PBEsol on HSE06 geometries predicts that a Sn–N defect pair (Sn_Ga–N_O) in beta-gallia (charge +1, spin 1/2, on the Ga site with 6 O at a mean 2.00 Å and the O site with 3 Ga at a mean 1.87 Å, about Cs symmetry, nucleus: Ga with 6 O at 1.93 to 2.09 Å, 3.42 Å from the atom with the most spin) (remark: the isotropic part lacks core polarization) has a ⁶⁹Ga isotropic hyperfine coupling of -7.54 MHz and an axial hyperfine coupling constant b of ⁶⁹Ga (with A∥ = a + 2b) of 0.34 MHz.
DD-PBE0 on HSE06 geometries gives Cd on Ga's site next to Mg on Ga's site in wurtzite GaN (P63mc) (charge 0, spin 1, about Cs symmetry, nucleus: Ga with 4 N at 1.93 to 1.96 Å, 5.2 Å from the atom with the most spin) (remark: the isotropic part lacks core polarization) a ⁶⁹Ga isotropic hyperfine coupling of -37.8 MHz and an axial hyperfine coupling constant b of ⁶⁹Ga (with A∥ = a + 2b) of 0.96 MHz.